Calculated properties

r2SCAN+rVV10 run on lanthanum bismuth aluminum oxide LaBiAl₂O₆ (space group R3), Ti_{Bi}, 1 out of 4 finished: net spin moment of the cell = 1 μB, largest spin moment on one atom = 0.804 μB
vdW-DF-cx run on PtTeCl₂ (space group P2₁/m), Bi_{Pt}, 1 out of 8 finished: net spin moment of the cell = 1 μB, largest spin moment on one atom = 0.515 μB
HSE run on rubidium lithium telluride RbLiTe (space group P4/nmm), Ba_{Rb}, 1 out of 16 (remark: doubtful) finished: net spin moment of the cell = 1 μB
r²SCAN run on ilmenite-type CuVO₃ (space group R3̄), Rh_{Cu}, 1 out of 8 finished: net spin moment of the cell = 2 μB, largest spin moment on one atom = 0.620 μB
r²SCAN run on W₂Mo₂S₃Te₅ (space group P3m1), Sb_{S} (site 3 of 3), 1 out of 12 (remark: doubtful: the moment doesn't fit the electron count, so bands are partly filled on this k-mesh) finished: net spin moment of the cell = 0.779 μB, largest spin moment on one atom = 0.086 μB
r²SCAN run on intermetallic TiNbVSn (space group F4̄3m), neutral Nb_{Ti}, periodic cell with 32 atoms (remark: doubtful: the moment doesn't fit the electron count, so bands are partly filled on this k-mesh) finished: net spin moment of the cell = 0.816 μB, largest spin moment on one atom = 2.091 μB
WC run on zinc titanium oxide Zn₂TiO₄ (space group Fd3̄m), Li_{Zn}, 1 out of 8 (remark: doubtful: the moment doesn't fit the electron count, so bands are partly filled on this k-mesh) finished: net spin moment of the cell = 0.584 μB, largest spin moment on one atom = 0.039 μB
DFT-LDA run on LiH2SeI (space group Pmma), Sb substituting for Se, 1 in 8 finished: net spin moment of the cell = 1 μB, largest spin moment on one atom = 0.304 μB
r²SCAN run on ZnCr₂GeO₆ (space group R3), Ga_{Ge}, 1 out of 4 finished: net spin moment of the cell = 23 μB, largest spin moment on one atom = 2.552 μB
r²SCAN run on CaNi2O5 (space group Cmcm), Cu substituting for Ni, 25% Cu (remark: not the ground state; doubtful) finished: net spin moment of the cell = 6.101 μB
HLE16 run on KMnSbCl₆ (space group P312), neutral Cuᵢ, periodic cell with 27 atoms finished: net spin moment of the cell = 16 μB, largest spin moment on one atom = 4.659 μB
GGA-PBEsol run on NiAs-type MgTe, Ge_{Te}, 6.25% Ge-doped (remark: doubtful: the moment doesn't fit the electron count, so bands are partly filled on this k-mesh) finished: net spin moment of the cell = 1.88 μB, largest spin moment on one atom = 0.597 μB
GGA-PBEsol run on indium niobium oxide InNbO₃, neutral V_{Nb} in a sheet, periodic cell with 30 atoms finished: net spin moment of the cell = 1 μB
TASK run on InAl₅As₅Sb (space group Cm), neutral V_{Al} (site 4 of 5), periodic cell with 36 atoms (remark: doubtful) finished: net spin moment of the cell = 0.498 μB, largest spin moment on one atom = 0.102 μB
r²SCAN run on L12 Ni₃Fe (space group Pm3̄m), Ge_{Ni}, 1 out of 24 (remark: doubtful) finished: net spin moment of the cell = 40.99 μB
GGA-PBEsol run on lithium osmium fluoride LiOsF₆ (space group R3̄), Cl_{F}, 16.7% Cl-doped finished: net spin moment of the cell = 3 μB, largest spin moment on one atom = 1.530 μB